Simulation summary

crystal; symmetry; case; theory; remark; result
amorphous InZnO_x (In/Zn = 1/3); -; O atom (bonded to 2 In and 2 Zn at 1.93 to 2.24 Å), undefected host, quenched structure no. 6; r²SCAN with semicore states; "such values missed their lab check; a learned potential made the glass"; ¹⁷O quadrupole coupling constant (C_Q) 1.07 MHz
elementary step AlH(CH3)2* → AlH(CH3)* + CH3* over the Al termination of RuAl(100) in the presence of preadsorbed fluorine (13.0 atoms/nm²); -; in-plane cell area 1.07 nm²; RPBE//rev-vdW-DF2; "a bond is so stretched that an adsorbate may be little more than its pieces; the layer rearranges into a higher form than its reference, and a lower one may exist; the surface itself rearranges; the barrier may be too high, as the path starts above the reactants' lowest state; the saddle has no imaginary mode on a rigid slab; the saddle is mainly another motion than the bond's breaking"; reverse reaction barrier with respect to separately adsorbed products 2.98 eV
Ir(111), with a quarter layer of O in fcc hollows (2×2); -; "band of the rock of CH2 bonded to C and Ir (mixed with the skeletal bend at C bonded to three C and Ru; one mode per cell) at the reacting site after the step Ru(EtCp)2 → C14H17Ru* + H* (Ru(EtCp)2 dissociates at a C-H bond of an ethyl's CH3), 1.0 nm² cell"; rev-vdW-DF2; "not checked against measurements; the product may have lower forms"; out-of-plane IR intensity per cell 0.1 km/mol
ZrB2; P6/mmm; interstitial Ge; RPBE on r²SCAN geometries; "not checked against measurements; may not be converged with the cell's size; it pushes an atom of B off its site"; dissolution energy of Ge, referenced to bulk Ge 8.43 eV
amorphous GaZnO_x (Ga/Zn = 5/1); -; "O atom (bonded to 2 Ga and 1 Zn; 3.11 Å from the defect) at interstitial H (charge +1; as a hydroxyl; nearest metals Ga at 2.3 Å, Ga at 2.4 Å, Ga at 2.7 Å, Ga at 2.9 Å and Ga at 3.1 Å)"; r²SCAN; "such values missed their lab check; a learned potential made the glass"; "¹⁷O quadrupole coupling constant (C_Q) 5.87 MHz; EFG tensor asymmetry 0.58"
the reaction 2 NiCp(NO)(g) + 2 SiHCl3(g) + H2(g) → Ni2Si(s) + SiCl4(g) + 2 CpH(g) + 2 NO(g) + 2 HCl(g); -; -; CCSD(T) with measured sublimation enthalpies and rev-vdW-DF2's formation energy of the solid; -; change in enthalpy on reaction, ΔH, at 298 K 1.39 eV
Mo5Si3-on-Mo5Si3(110) thermal ALD (Si-terminated starting surface, Mo(CO)6 pulse, then SiCl4 pulse, then H2 pulse); -; doses: 10 Pa for 2 s then 100 Pa for 10 s then 100 Pa for 10 s, with 5 s purges; a mean-field microkinetic model on optB88-vdW//rev-vdW-DF2 (worse than guessing on published processes); "this model missed its lab check; growth from the precursor alone may be false; the model has no sink for the precursor's carbon, so any that stays limits growth; unlimited, CVD-like growth from an endless supply of gas, off the film's composition, with solid C favoured"; "net GPC (Mo, 300 °C) 0.45 atoms/nm²; net GPC (Si, 300 °C) 0.0054 atoms/nm²"
Ir impurity at the Sigma 3 (111) symmetric tilt boundary about [1-10] in bcc Mo; -; Mo substitutional site, 1.9 Å off the boundary plane, 1 solute/0.69 nm²; r²SCAN; this method missed its lab check; E_seg relative to a substitutional site in bulk Mo (negative if bound) -0.57 eV
P_In defect near the interface between Al2O3 and In-terminated InP(001); -; depth 0.9 Å into InP from interface 1 (top cation-terminated InP(001)/Al2O3 interface), bonded to 2 O and 2 P; HSE; one site in one model; "net spin magnetic moment in charge state -2 0.00 Bohr magnetons; shortest bond length of the P atom, to O, charge state -2 1.566 Å; IAO-based partial atomic charge on P at total charge -2 1.04 e"
Al8SbAs7; F-43m; Be on Al's site, an ordered alloy, on the 16e site with 3 As + 1 Sb neighbours at a mean 2.49 Å; HSE; not checked against measurements; "highest stable charge q 0.00 e; lowest stable defect charge state -1 e"
the gas-phase oxidative addition Cu(hfac) + NH3 → CuH(hfac)(NH2); -; hfac: hexafluoroacetylacetonate; ωB97X-D3(BJ); "a species has a lower, rearranged form; a species is a high-lying triplet, not what would really form"; Hirshfeld (stockholder) charge of copper in the product 0.49 e
bare β-Si3N4(0001); -; reaction H2O → OH* + H* (dissociative adsorption), in-plane supercell area of 1.50 nm²; r²SCAN+rVV10; -; "highest occupied level of the slab relative to the vacuum level before the reaction -6.21 eV; slab LUMO energy relative to vacuum before the reaction step -3.34 eV"
the aqueous cleavage of the Hf-O bond of Hf(OH)3-OZr(OH)3 (a cluster model of doped or mixed HfO2) by HF with H3O⁺; -; 3 further explicit waters, etchant at 1 mol/L, its parts already together, a path on which the metal first binds the new group; LC-ωPBE-D3(BJ)/SMD//B3LYP-D4; "this method missed its lab check; the metal has fewer neighbors than in many solids, so may react far more easily than its film; the metal may hold too few waters; ωB97M-V's barriers on metals are below measured ones; forms with a further bridge, which can be much lower, were left out"; "Gibbs free energy barrier at 25 °C (largest rise from the reactants or any preceding minimum) 58.8 kJ mol⁻¹; log₁₀(k_TST/s⁻¹) per bond (25 °C, [preassociated etchant] = 1 M) 2.5"
the aqueous cleavage of the Ga-N bond of GaCl2(H2O)-NH2 (a cluster model of GaN) by HF; -; 3 further explicit waters, etchant at 1 mol/L, a path on which the metal first binds the new group; r²SCAN-D4/SMD//B3LYP-D4; "this method missed its lab check; the change with temperature is unreliable; the metal has fewer neighbors than in many solids, so may react far more easily than its film; the metal may hold too few waters; ωB97M-V's barriers on metals are below measured ones"; log10 k (Eyring, per bond, k in s⁻¹, 80 °C, 1 M etchant) 6.0
HfZrO4; Pc; Sr on Hf's site next to Ti on Hf's site, polar orthorhombic phase, Hf and Zr in alternate (001) planes, charge -1, spin 1/2, about C1 symmetry, nucleus: Zr with 7 O at 2.02 to 2.40 Å, 2.1 Å from the atom with the most spin; HSE; this charge is never the stable one; "quadrupole interaction constant eQV_zz/h for zirconium-91 27.6 MHz; asymmetry parameter of the electric-field-gradient (EFG) tensor 0.39; ∫(ρ↑ − ρ↓) dV over the atom's Voronoi cell -0.013 electrons; integrated s spin density inside the atomic PAW sphere -0.002 electrons; p-projected spin magnetization within the atom's PAW sphere -0.001 electrons; atomic d spin population ρ_d (PAW sphere) -0.010 electrons"
reaction H2O2* → 2 OH* on Rh(111) precovered with 1.3 hfac per nm²; -; 1.57 nm² cell, hfac: hexafluoroacetylacetonate; harmonic transition-state theory on RPBE//rev-vdW-DF2; the saddle is mainly another motion than the bond's breaking; log10 k_b (s⁻¹ per site, unit coverages) at 300 °C -8.3
phosphorus substituting for silicon with added hydrogen close to the interface between SiO2 and Si(001); -; 3.7 Å from interface 1 on the Si side; HSE; "one site in one model; its depth differs with its charge; not checked against measurements"; binding energy E_b with respect to a free H atom (E_F at the Si VBM, E_b > 0 if bound) 1.21 eV
near-interface Si dangling bond (back-bonds to 2 Si, 1 O) with its Si replaced by As, HfO2 on Si(001); -; 0.5 Å beneath the top (001) surface of Si in contact with HfO2, interface 1; r²SCAN; "one site in one model; the same calculation in HSE06 missed its lab check"; thermodynamic transition level ε(0/-2) relative to the Si valence band maximum 0.61 eV
SiO2 on (11-20) 4H-SiC; -; "O atom (bonded to 3 Si at 1.75 to 1.85 Å; 4.2 Å from the defect's centre; 0.6 Å into the amorphous SiO2 from the interface) at an O vacancy (charge +2; 1.7 Å into the amorphous SiO2 from the interface) in a stack"; r²SCAN ΔSCF on HSE06 geometries; "atoms' shifts narrowly missed their lab check; one small model of the interface; a bond of the stack has broken"; O 1s CLS vs. the same atom with the defect absent 2.50 eV
hydrolytic Si–O scission aided by NH3(aq) in the Si(CH3)2(OH)-OSiH3 cluster representing a low-k SiCOH dielectric; -; 3 extra explicit H2O, [etchant] = 1 M, associative pathway; r²SCAN-D4/SMD//B3LYP-D4; "this method missed its lab check; the change with temperature is unreliable"; log10 k (Eyring, per bond, k in s⁻¹, 80 °C, 1 M etchant) -0.1
bare Co(0001); -; "Al atom (in AlCl2; bonded to 2 Cl, and to 3 Co of the surface) of the adsorbed product of the step AlCl3 → AlCl2* + Cl*, coverage 1.19 per nm²"; r²SCAN+rVV10; the product may have lower forms; "smallest bond length d(Al–Cl) 2.09 Å; maximum Al–Cl bond length 2.39 Å; d_min(Al_ads–Co_surf) 2.28 Å; length of the longest bond from aluminum to surface cobalt 2.76 Å; z − z(top heavy atom of the adsorbate-free surface) 2.0 Å"
monoclinic ZrO2; P21/c; Al on Zr's site next to C on O's site, charge +1, on the O site with 3 Zr at 2.05 to 2.16 Å; r²SCAN; such values missed their lab check, which had only other elements; "Zr 3d E_B(defective) − E_B(pristine) in the initial-state picture for an atom 2.7 Å from the defect centre -0.27 eV; Zr 3d E_B(defective) − E_B(pristine) in the initial-state picture for an atom 3.3 Å from the defect centre 0.41 eV; initial-state E_B(defective) − E_B(pristine) for Zr 3d, averaged over 2 atoms 3.7 Å from the defect center 0.33 eV"
SiH2Cl2 + GeH3 → SiH2Cl + GeH3Cl (abstraction, gas phase); -; -; ωB97X-D3(BJ); -; "internuclear separation of the reacting Si–Cl bond in the first reactant 2.04 Å; Mayer bond index for the Si-Cl bond that reacts in the first reactant 1.18; Si Hirshfeld charge (first reactant) 0.35 e"
Al3Hf; I4/mmm; free-standing 2.96 nm thick (101) film, D022 structure, 33 atomic layers, both faces Al-terminated and cut 0.90 Å above the next Al layer; r²SCAN; "not checked against measurements; partly reconstructed from the ideal cut"; "formation energy per atom relative to the bulk compound at 0 K (chemical potential of excess atoms taken from aluminum metal) 0.109 eV per atom; surface energy per nominal area at 0 K (excess atoms referenced to Al metal) 1.51 J/m^2"